Simulation summary

Compound, Space group, System, Functional, Remark, Result
Sc3SiS2, "Immm, orthorhombic", -, TM, -, N(E) within ~0.4 eV of E_F 0.322 states/eV per atom
KAu2P, "I-42d, tetragonal", -, SCAN, doubtful: it includes the strain energy of another functional's geometry, enthalpy of formation -0.47 eV atom⁻¹
Y4GePTe2, "Cmmm, orthorhombic", -, MS-B86bl, -, calculated energy gap 0.00 eV
CoPdMn2, "R-3m, rhombohedral", -, DFT-PBEsol, -, mass density 9.002 g/cc; average distance from each atom to its closest neighbor 2.484 Å; lattice parameter along the a axis 2.707 Å; c-axis length 24.00 Å; mean bond length at the Mn site for 12-fold coordination 2.623 Å
BaSrCa4SeTe5, "C2/m, monoclinic", 2/2 SL, hybrid DFT (HSE06), -, calculated energy gap 2.32 eV
Ti2CuAl3, P-6m2, -, MACE-MPA-0 (machine-learned potential), -, B_0 119 GPa
ZrTiMn2Co2Ga2, "P-4m2, tetragonal", 1/1 SL, mBEEF, doubtful: it includes the strain energy of another functional's geometry, enthalpy of formation -0.28 eV atom⁻¹
Mg2NiAl, "P63/mmc, hexagonal", -, DFT-PBEsol, -, enthalpy of formation -0.22 eV atom⁻¹
Nb2Co2SiGe, "P21/m, monoclinic", 2/2 SL, DFT-PBEsol, -, N(E) within ~0.4 eV of E_F 0.577 states/eV per atom
Sc4Ag2MgCu, "Amm2, orthorhombic", 1/1 SL, DFT (LDA), -, N(E) within ~0.4 eV of E_F 0.993 states/eV per atom
Zr3Ti3Sn2, "P-6m2, hexagonal", 1/1 SL, DFT (r2SCAN), -, N(E) within ~0.4 eV of E_F 1.031 states/eV per atom
Ca2Cu2BiSb, "P-4m2, tetragonal", 2/2 SL, DFT-PBEsol, -, calculated energy gap 0.00 eV